First-principles data

RbPbCl3 (space group Pnma); derived from HSE06, and from the study of self-trapping (r2SCAN+rVV10, with the carrier's self-interaction removed); calculated band gap less the depth of the self-trapped hole's level: 2.53 eV
gamma-AlH3; derived from HSE06, and from the study of self-trapping (r2SCAN, with the carrier's self-interaction removed); calculated band gap less the depth of the self-trapped hole's level: 3.29 eV
LiMoO2(AsO4) (space group Pna21); derived from HSE06, and from the study of self-trapping (r2SCAN, with the carrier's self-interaction removed); calculated band gap less the depth of the self-trapped hole's level: 2.04 eV
CsBrO4 (space group I41/amd); derived from HSE06, and from the study of self-trapping (r2SCAN+rVV10, with the carrier's self-interaction removed); calculated band gap less the depth of the self-trapped hole's level: 3.33 eV